Simulation summary

We ran r2SCAN on NaLiH₄O₂BrI in Pm, No. 6 (external pressure of 8 GPa) and found that its mean atomic volume is 12.5 Å³ per atom.
We ran HSE06 on KLi₄NBr₂ in R3̄m, No. 166 and found that its mean atomic volume is 18.2 Å³ per atom.
When LiSrP in Cmcm, No. 63 is calculated with LDA, the mean atomic volume is 20.9 Å³ per atom.
We ran AM05 on WPt3Zn2 in P4/mmm and found that its mean atomic volume is 14.3 Å³ per atom.